When the (10-10) surface of CaIn2Bi2 [P63/mmc] (8.0 Å film) is calculated with r2SCAN, the work function is 3.97 eV. When a GeHfSe(100) slab [P4/nmm, #129] (film 14.7 angstroms in thickness) is calculated with TASK, the work function is 4.06 eV. When the (11-20) surface of Co3Cu5 [R-3m] (6.2 Å film) is calculated with r2SCAN, the work function is 4.44 eV. When a Hf4InMgN2(11-20) slab [P-6m2, #187] (film 4.8 angstroms in thickness) is calculated with HSE06, the work function is 3.52 eV.